AuHfIn (P-6m2, No. 187) was studied in MACE-MPA-0 (machine-learned potential), where its ΔHf equals -0.3 eV atom⁻¹. Within HSE06 hybrid DFT, ordered Ta5Ge2.5Si0.5 (I422, No. 97) is found to have a ΔHf of -0.5 eV atom⁻¹. Within HSE06 hybrid DFT, InPd2Sr (P63/mmc, No. 194) (remark: doubtful: it includes the strain energy of another functional's geometry) is found to have a ΔHf of -0.8 eV atom⁻¹. Within PET-OMAD-S (machine-learned potential), Ag4ZnCdGe2Se6Te2 (Pm) is found to have a ΔHf of -0.2 eV atom⁻¹. Within DFT-LDA, a two-dimensional crystal of Ga4In2SeTe5 (Cm, No. 8) (number of layers: 1) (remark: doubtful: it includes the strain energy of another functional's geometry) is found to have a ΔHf of -0.3 eV atom⁻¹. Within DFT-LDA, MgIr2O6 (P42/mnm) (remark: doubtful: it includes the strain energy of another functional's geometry) is found to have a ΔHf of -1.6 eV atom⁻¹. AgHf3 (Pm-3n, No. 223) was studied in PET-OMAD-S (machine-learned potential), where its ΔHf equals 0.1 eV atom⁻¹. PdAu6In2 (C2/m) was studied in DFT-LDA (remark: doubtful: it includes the strain energy of another functional's geometry), where its ΔHf equals -0.2 eV atom⁻¹. Within DFT (PBEsol), ordered Ba0.5Sr0.5MnF6 (R-3m, No. 166) is found to have a ΔHf of -3.0 eV atom⁻¹. Ag5Au3CuSn2 (Cm, No. 8) was studied in DFT (PBEsol), where its ΔHf equals 0.0 eV atom⁻¹. Within DFT (PBEsol), CaO6Sr5 (C2/m, No. 12) is found to have a ΔHf of -2.9 eV atom⁻¹. tantalum diselenide (C2/m, No. 12) was studied in DFT-LDA (remark: doubtful: it includes the strain energy of another functional's geometry), where its ΔHf equals -0.8 eV atom⁻¹. A two-dimensional crystal of AgF12Nb2 (P-1, No. 2) (number of layers: 1) was studied in PET-MAD-S 1.6 (machine-learned potential) (remark: doubtful: it includes the strain energy of another functional's geometry), where its ΔHf equals -2.9 eV atom⁻¹. Within r2SCAN meta-GGA, PbGeTeO6 (P312) is found to have a ΔHf of -1.4 eV atom⁻¹. Within r2SCAN meta-GGA, alpha-cadmium diphosphide is found to have a ΔHf of -0.2 eV atom⁻¹. LaAu3As2 (P-1) was studied in MS1 (remark: doubtful: it includes the strain energy of another functional's geometry), where its ΔHf equals -0.6 eV atom⁻¹.